Relaxed structures from a DFT study of Pb on Si's site at the 90° Shockley partial in Si (Fd-3m)

They can include metastable forms and reference structures, such as a clean host or a free molecule. Learned potentials proposed many of the starting structures, and made any amorphous part.

The defect in the dipole's cell (PbSi575), relaxed in r2SCAN:
576
Lattice="18.8433 -18.9121 -0.0004 21.0148 18.9121 -0.0003 0 0 15.3992" pbc="T T T"
Si 23.081 -12.988 0.044
Si 18.671 -12.198 0.042
Si 25.253 -12.157 0.035
Si 11.935 -9.846 0.035
Si 18.64 -9.839 -0.002
Si 14.173 -9.045 0.002
Si 9.709 -5.784 0.048
Si 30.723 5.797 0.048
Si 28.524 9.86 0.021
Si 15.165 12.17 0.034
Si 21.758 12.215 0.044
Si 17.34 13.003 0.046
Si 23.971 13.004 0.048
Si 21.005 -16.147 0.105
Si 16.554 -15.343 0.096
Si 16.456 -12.984 0.052
Si 7.48 -6.653 0.053
Si 9.698 -3.369 0.068
Si 31.776 -2.886 0.128
Si 5.067 -2.744 0.112
Si 35.357 2.765 0.111
Si 8.644 2.897 0.128
Si 30.731 3.381 0.069
Si 4.338 3.572 0.102
Si 32.952 6.667 0.054
Si 17.24 15.358 0.103
Si 23.87 15.364 0.097
Si 19.408 16.189 0.093
Si 37.938 -0.372 0.193
Si 2.479 0.409 0.198
Si 4.737 -0.388 0.265
Si 35.681 0.412 0.263
Si 31.335 -0.607 0.534
Si 9.088 0.619 0.533
Si 29.065 -0.619 1.422
Si 11.357 0.626 1.421
Si 15.744 -0.397 1.686
Si 22.417 -0.386 1.748
Si 18.007 0.393 1.747
Si 24.681 0.402 1.687
Si 23.006 8.988 1.74
Si 26.37 -5.925 1.839
Si 26.434 -3.588 1.799
Si 13.149 -3.473 1.822
Si 19.902 -3.539 1.822
Si 28.648 -2.901 1.782
Si 15.45 -2.742 1.815
Si 22.138 -2.734 1.811
Si 18.285 2.741 1.81
Si 24.977 2.747 1.815
Si 11.772 2.908 1.781
Si 20.523 3.548 1.82
Si 27.278 3.481 1.821
Si 13.986 3.592 1.798
Si 14.046 5.931 1.837
Si 22.883 6.654 1.844
Si 15.297 -9.835 1.931
Si 21.946 -9.842 1.916
Si 28.515 -9.798 1.861
Si 17.528 -9.051 1.918
Si 24.141 -9.036 1.905
Si 30.736 -6.788 1.857
Si 17.561 -6.689 1.874
Si 24.165 -6.693 1.862
Si 13.086 -5.852 1.879
Si 19.793 -5.898 1.864
Si 20.629 5.908 1.859
Si 27.344 5.861 1.877
Si 16.251 6.699 1.86
Si 9.684 6.798 1.857
Si 16.24 9.046 1.884
Si 11.897 9.808 1.861
Si 25.18 9.846 1.9
Si 18.425 9.852 1.891
Si 20.621 13.054 1.949
Si 17.694 -16.136 2.029
Si 19.891 -15.345 2.023
Si 13.093 -13.012 1.985
Si 19.786 -12.99 1.973
Si 15.319 -12.205 1.97
Si 21.983 -12.195 1.963
Si 10.819 -9.023 1.961
Si 10.829 -6.618 1.962
Si 32.914 -5.981 1.965
Si 6.319 -5.884 1.984
Si 32.857 -3.649 2.04
Si 6.247 -3.509 2.023
Si 34.985 -2.754 2.038
Si 8.468 -2.647 2.029
Si 31.96 2.66 2.03
Si 5.437 2.776 2.037
Si 34.18 3.528 2.024
Si 7.566 3.663 2.04
Si 7.506 5.994 1.966
Si 29.601 6.63 1.96
Si 29.617 9.035 1.96
Si 18.438 12.211 1.968
Si 25.105 12.221 1.966
Si 20.52 15.398 2.004
Si 22.732 16.161 2.029
Si 1.409 -0.391 2.117
Si 39.013 0.417 2.116
Si 34.619 -0.407 2.213
Si 5.807 0.431 2.21
Si 8.085 -0.309 2.393
Si 32.339 0.323 2.393
Si 12.368 -0.309 3.416
Si 28.051 0.313 3.417
Si 25.757 -0.399 3.586
Si 14.661 0.395 3.586
Si 29.651 -3.748 3.733
Si 16.553 -3.537 3.747
Si 23.204 -3.529 3.739
Si 18.815 -2.749 3.743
Si 25.427 -2.741 3.715
Si 12.023 -2.649 3.74
Si 19.084 -0.399 3.679
Si 21.34 0.409 3.679
Si 14.983 2.734 3.715
Si 28.401 2.655 3.739
Si 21.611 2.761 3.743
Si 17.202 3.514 3.739
Si 23.874 3.547 3.747
Si 10.771 3.757 3.732
Si 18.639 -9.839 3.847
Si 25.223 -9.823 3.834
Si 20.853 -9.046 3.836
Si 27.419 -9.05 3.788
Si 14.199 -6.665 3.808
Si 20.885 -6.688 3.793
Si 27.425 -6.73 3.768
Si 29.644 -6.053 3.77
Si 16.454 -5.9 3.793
Si 23.1 -5.885 3.782
Si 17.295 5.861 3.781
Si 23.978 5.911 3.794
Si 10.777 6.062 3.77
Si 12.995 6.738 3.768
Si 19.502 6.651 3.792
Si 26.233 6.673 3.808
Si 19.362 8.982 3.835
Si 12.993 9.059 3.789
Si 15.188 9.835 3.835
Pb 21.787 9.855 3.842
Si 16.554 -15.344 3.947
Si 16.456 -12.985 3.901
Si 23.081 -12.988 3.895
Si 18.671 -12.198 3.891
Si 25.254 -12.157 3.885
Si 11.934 -9.846 3.885
Si 14.172 -9.045 3.851
Si 7.474 -6.655 3.904
Si 9.705 -5.787 3.899
Si 9.694 -3.371 3.919
Si 30.73 3.382 3.919
Si 30.721 5.798 3.898
Si 32.951 6.668 3.904
Si 26.259 9.053 3.851
Si 28.497 9.858 3.884
Si 15.164 12.169 3.886
Si 21.748 12.437 3.897
Si 17.335 13.007 3.895
Si 23.997 13.048 3.902
Si 23.896 15.396 3.947
Si 21.006 -16.146 3.956
Si 31.777 -2.886 3.978
Si 5.087 -2.719 3.962
Si 37.941 -0.383 4.049
Si 2.482 0.41 4.05
Si 35.358 2.763 3.961
Si 8.644 2.898 3.978
Si 4.339 3.572 3.954
Si 17.239 15.361 3.954
Si 19.414 16.173 3.956
Si 4.746 -0.372 4.116
Si 35.684 0.408 4.114
Si 31.335 -0.608 4.384
Si 9.088 0.62 4.384
Si 29.065 -0.619 5.271
Si 11.358 0.627 5.271
Si 15.744 -0.397 5.536
Si 24.681 0.402 5.535
Si 26.434 -3.588 5.648
Si 28.648 -2.901 5.631
Si 22.417 -0.386 5.597
Si 18.008 0.393 5.599
Si 11.772 2.908 5.632
Si 13.986 3.592 5.649
Si 28.515 -9.798 5.711
Si 30.736 -6.788 5.707
Si 17.561 -6.689 5.723
Si 24.164 -6.693 5.711
Si 13.086 -5.852 5.729
Si 19.793 -5.898 5.713
Si 26.37 -5.925 5.688
Si 13.149 -3.472 5.673
Si 19.902 -3.539 5.672
Si 15.45 -2.742 5.666
Si 22.138 -2.734 5.66
Si 18.285 2.742 5.661
Si 24.978 2.746 5.666
Si 20.524 3.549 5.673
Si 27.278 3.481 5.672
Si 14.046 5.931 5.691
Si 20.63 5.91 5.717
Si 27.344 5.861 5.73
Si 16.251 6.699 5.714
Si 9.684 6.798 5.707
Si 11.897 9.808 5.713
Si 13.093 -13.013 5.834
Si 19.786 -12.99 5.823
Si 15.319 -12.205 5.82
Si 21.983 -12.195 5.813
Si 15.297 -9.835 5.78
Si 21.946 -9.842 5.766
Si 17.528 -9.051 5.767
Si 10.819 -9.023 5.81
Si 24.141 -9.036 5.754
Si 10.828 -6.618 5.812
Si 32.914 -5.981 5.817
Si 6.319 -5.884 5.836
Si 7.506 5.994 5.816
Si 29.601 6.63 5.812
Si 22.882 6.659 5.751
Si 16.24 9.046 5.775
Si 29.616 9.035 5.811
Si 25.18 9.846 5.811
Si 18.425 9.852 5.79
Si 18.436 12.212 5.81
Si 25.105 12.222 5.825
Si 17.694 -16.136 5.88
Si 19.891 -15.345 5.873
Si 32.857 -3.649 5.89
Si 6.247 -3.509 5.875
Si 34.985 -2.754 5.89
Si 8.468 -2.646 5.883
Si 31.96 2.66 5.88
Si 5.437 2.776 5.891
Si 34.18 3.528 5.872
Si 7.566 3.663 5.891
Si 23.004 8.991 5.94
Si 20.62 13.056 5.852
Si 20.52 15.399 5.893
Si 22.732 16.162 5.881
Si 1.409 -0.391 5.969
Si 39.013 0.416 5.969
Si 34.619 -0.407 6.064
Si 5.808 0.432 6.068
Si 8.086 -0.308 6.245
Si 32.339 0.323 6.243
Si 12.374 -0.304 7.267
Si 28.051 0.312 7.266
Si 25.757 -0.399 7.436
Si 14.669 0.405 7.436
Si 19.084 -0.401 7.53
Si 21.34 0.406 7.529
Si 27.418 -9.05 7.638
Si 20.885 -6.688 7.643
Si 27.425 -6.731 7.618
Si 29.643 -6.053 7.62
Si 16.454 -5.9 7.643
Si 23.1 -5.886 7.631
Si 29.651 -3.748 7.582
Si 16.553 -3.538 7.597
Si 23.204 -3.529 7.589
Si 18.815 -2.751 7.593
Si 25.427 -2.742 7.564
Si 12.027 -2.645 7.59
Si 14.996 2.748 7.565
Si 28.402 2.654 7.589
Si 21.612 2.755 7.595
Si 17.219 3.538 7.589
Si 23.882 3.522 7.609
Si 10.77 3.757 7.583
Si 17.32 5.894 7.632
Si 10.774 6.061 7.621
Si 12.992 6.738 7.62
Si 19.536 6.696 7.646
Si 12.98 9.058 7.647
Si 23.081 -12.988 7.745
Si 18.671 -12.198 7.741
Si 25.253 -12.157 7.735
Si 11.935 -9.846 7.734
Si 18.639 -9.839 7.696
Si 25.222 -9.824 7.684
Si 14.173 -9.045 7.7
Si 20.853 -9.046 7.685
Si 14.2 -6.665 7.658
Si 9.709 -5.784 7.75
Si 30.722 5.797 7.748
Si 23.986 5.875 7.662
Si 26.234 6.672 7.662
Si 19.569 9.054 7.684
Si 26.296 9.057 7.721
Si 15.169 9.836 7.699
Si 21.788 9.85 7.741
Si 28.523 9.86 7.748
Si 15.164 12.17 7.737
Si 21.757 12.216 7.742
Si 17.339 13.003 7.745
Si 21.005 -16.147 7.807
Si 16.554 -15.344 7.797
Si 16.456 -12.985 7.75
Si 7.48 -6.653 7.756
Si 9.698 -3.368 7.77
Si 31.776 -2.886 7.828
Si 5.067 -2.744 7.812
Si 35.357 2.765 7.811
Si 8.645 2.897 7.829
Si 30.731 3.381 7.768
Si 4.338 3.572 7.805
Si 32.952 6.667 7.754
Si 23.971 13.004 7.755
Si 17.24 15.358 7.804
Si 23.87 15.365 7.798
Si 19.408 16.188 7.82
Si 37.938 -0.373 7.905
Si 2.48 0.409 7.9
Si 4.737 -0.388 7.965
Si 35.681 0.411 7.966
Si 31.335 -0.608 8.233
Si 9.09 0.62 8.235
Si 29.065 -0.621 9.121
Si 11.36 0.629 9.121
Si 15.745 -0.395 9.386
Si 22.418 -0.389 9.448
Si 18.008 0.395 9.448
Si 24.684 0.391 9.39
Si 26.37 -5.927 9.537
Si 26.434 -3.59 9.496
Si 13.151 -3.471 9.523
Si 19.902 -3.54 9.522
Si 28.647 -2.901 9.48
Si 15.451 -2.74 9.515
Si 22.139 -2.737 9.511
Si 18.287 2.744 9.51
Si 24.984 2.732 9.524
Si 11.775 2.91 9.482
Si 20.524 3.548 9.522
Si 27.281 3.478 9.524
Si 13.99 3.595 9.498
Si 14.05 5.934 9.539
Si 15.299 -9.834 9.629
Si 21.944 -9.842 9.615
Si 28.509 -9.799 9.564
Si 17.529 -9.051 9.616
Si 24.139 -9.037 9.603
Si 30.735 -6.788 9.558
Si 17.561 -6.689 9.573
Si 24.164 -6.693 9.561
Si 13.089 -5.851 9.579
Si 19.794 -5.899 9.563
Si 20.633 5.907 9.564
Si 27.346 5.859 9.581
Si 16.256 6.703 9.562
Si 22.867 6.695 9.575
Si 9.681 6.797 9.558
Si 16.276 9.047 9.605
Si 22.902 9.061 9.639
Si 11.889 9.808 9.568
Si 25.136 9.848 9.632
Si 18.474 9.854 9.614
Si 17.694 -16.133 9.731
Si 19.891 -15.344 9.723
Si 13.094 -13.013 9.684
Si 19.785 -12.989 9.672
Si 15.32 -12.205 9.669
Si 21.982 -12.195 9.663
Si 10.829 -9.022 9.665
Si 10.832 -6.617 9.662
Si 32.913 -5.98 9.668
Si 6.321 -5.884 9.685
Si 32.855 -3.649 9.741
Si 6.245 -3.512 9.724
Si 34.984 -2.757 9.739
Si 8.466 -2.647 9.731
Si 31.961 2.659 9.729
Si 5.436 2.77 9.74
Si 34.181 3.528 9.723
Si 7.564 3.661 9.741
Si 7.504 5.992 9.667
Si 29.604 6.629 9.663
Si 29.631 9.034 9.669
Si 18.44 12.209 9.662
Si 25.109 12.219 9.672
Si 20.638 13.007 9.673
Si 20.531 15.365 9.723
Si 22.729 16.157 9.73
Si 1.408 -0.395 9.818
Si 39.015 0.421 9.821
Si 34.618 -0.409 9.914
Si 5.804 0.423 9.914
Si 8.085 -0.31 10.093
Si 32.338 0.322 10.093
Si 12.375 -0.303 11.116
Si 28.053 0.309 11.116
Si 25.762 -0.411 11.286
Si 14.669 0.406 11.286
Si 29.649 -3.747 11.432
Si 16.555 -3.537 11.446
Si 23.204 -3.532 11.439
Si 18.816 -2.75 11.443
Si 25.429 -2.75 11.415
Si 12.026 -2.645 11.439
Si 19.085 -0.399 11.379
Si 21.341 0.407 11.378
Si 14.998 2.749 11.415
Si 28.406 2.651 11.439
Si 21.612 2.757 11.442
Si 17.22 3.539 11.439
Si 23.876 3.54 11.446
Si 10.772 3.757 11.432
Si 18.639 -9.838 11.547
Si 25.217 -9.825 11.534
Si 20.853 -9.046 11.535
Si 27.411 -9.05 11.488
Si 14.202 -6.664 11.508
Si 20.885 -6.689 11.493
Si 27.423 -6.73 11.468
Si 29.641 -6.052 11.47
Si 16.456 -5.899 11.493
Si 23.099 -5.887 11.482
Si 17.323 5.896 11.481
Si 23.975 5.904 11.493
Si 10.776 6.062 11.47
Si 12.995 6.739 11.468
Si 19.539 6.699 11.492
Si 26.23 6.675 11.508
Si 12.996 9.059 11.489
Si 19.569 9.058 11.535
Si 15.194 9.835 11.534
Si 21.785 9.852 11.546
Si 16.553 -15.341 11.646
Si 16.456 -12.983 11.601
Si 23.08 -12.99 11.594
Si 18.671 -12.198 11.591
Si 25.252 -12.158 11.585
Si 11.946 -9.846 11.584
Si 14.18 -9.044 11.551
Si 7.479 -6.654 11.604
Si 9.709 -5.785 11.598
Si 9.697 -3.369 11.619
Si 30.733 3.38 11.618
Si 30.726 5.796 11.598
Si 32.955 6.667 11.603
Si 26.263 9.057 11.551
Si 28.504 9.859 11.584
Si 15.168 12.169 11.585
Si 21.753 12.213 11.592
Si 17.341 13.002 11.595
Si 23.969 13 11.601
Si 23.869 15.361 11.647
Si 21.005 -16.149 11.656
Si 31.774 -2.885 11.677
Si 5.066 -2.746 11.662
Si 37.943 -0.388 11.748
Si 2.479 0.406 11.749
Si 35.358 2.762 11.661
Si 8.646 2.897 11.678
Si 4.338 3.57 11.653
Si 17.241 15.356 11.654
Si 19.417 16.166 11.656
Si 4.736 -0.391 11.814
Si 35.686 0.406 11.814
Si 31.334 -0.607 12.084
Si 9.089 0.619 12.083
Si 29.065 -0.62 12.973
Si 11.36 0.628 12.971
Si 15.745 -0.395 13.236
Si 24.684 0.391 13.231
Si 28.648 -2.901 13.332
Si 22.418 -0.389 13.296
Si 18.008 0.395 13.297
Si 11.775 2.91 13.331
Si 13.99 3.595 13.348
Si 28.509 -9.799 13.408
Si 30.735 -6.788 13.406
Si 17.561 -6.689 13.423
Si 24.164 -6.693 13.412
Si 13.089 -5.851 13.428
Si 19.794 -5.899 13.413
Si 26.37 -5.927 13.39
Si 26.434 -3.59 13.35
Si 13.151 -3.471 13.371
Si 19.902 -3.54 13.372
Si 15.451 -2.74 13.365
Si 22.139 -2.737 13.36
Si 18.286 2.744 13.36
Si 24.984 2.732 13.356
Si 20.524 3.548 13.371
Si 27.281 3.478 13.369
Si 14.05 5.934 13.388
Si 20.632 5.907 13.411
Si 27.347 5.859 13.425
Si 16.256 6.703 13.411
Si 22.867 6.695 13.421
Si 9.681 6.797 13.406
Si 22.901 9.062 13.442
Si 11.889 9.808 13.405
Si 13.094 -13.013 13.534
Si 19.785 -12.989 13.522
Si 15.32 -12.205 13.52
Si 21.982 -12.195 13.513
Si 15.299 -9.834 13.481
Si 21.945 -9.842 13.466
Si 17.529 -9.051 13.468
Si 10.83 -9.022 13.506
Si 24.139 -9.036 13.455
Si 10.832 -6.617 13.51
Si 32.914 -5.98 13.514
Si 6.321 -5.885 13.534
Si 7.504 5.992 13.516
Si 29.604 6.629 13.509
Si 16.276 9.047 13.454
Si 29.632 9.034 13.501
Si 25.136 9.848 13.478
Si 18.474 9.853 13.467
Si 18.44 12.209 13.515
Si 25.109 12.219 13.518
Si 20.638 13.006 13.525
Si 17.694 -16.133 13.577
Si 19.891 -15.343 13.572
Si 32.855 -3.649 13.589
Si 6.245 -3.512 13.573
Si 34.984 -2.756 13.588
Si 8.466 -2.647 13.58
Si 31.961 2.66 13.58
Si 5.436 2.77 13.588
Si 34.181 3.527 13.572
Si 7.564 3.661 13.59
Si 20.531 15.365 13.573
Si 22.729 16.157 13.579
Si 1.407 -0.395 13.667
Si 39.015 0.421 13.663
Si 34.618 -0.409 13.762
Si 5.803 0.423 13.762
Si 8.084 -0.31 13.942
Si 32.339 0.322 13.942
Si 12.374 -0.304 14.966
Si 28.051 0.312 14.967
Si 25.757 -0.399 15.136
Si 14.668 0.405 15.136
Si 19.084 -0.401 15.228
Si 21.34 0.405 15.227
Si 27.418 -9.05 15.338
Si 20.885 -6.688 15.343
Si 27.425 -6.731 15.319
Si 29.643 -6.053 15.319
Si 16.454 -5.9 15.343
Si 23.1 -5.885 15.332
Si 29.651 -3.748 15.283
Si 16.553 -3.538 15.296
Si 23.204 -3.529 15.289
Si 18.815 -2.751 15.292
Si 25.427 -2.742 15.266
Si 12.027 -2.645 15.288
Si 14.996 2.748 15.264
Si 28.402 2.654 15.288
Si 21.611 2.755 15.29
Si 17.219 3.537 15.288
Si 23.882 3.521 15.282
Si 10.77 3.756 15.281
Si 17.32 5.894 15.33
Si 23.987 5.874 15.322
Si 10.774 6.061 15.319
Si 12.992 6.738 15.316
Si 19.536 6.695 15.338
Si 12.98 9.058 15.33
Si 25.222 -9.824 15.384
Si 20.853 -9.046 15.386
Si 14.2 -6.665 15.358
Si 26.234 6.672 15.353
Si 19.569 9.053 15.387
Si 26.297 9.057 15.38
Si 15.169 9.836 15.369
Si 21.788 9.85 15.351
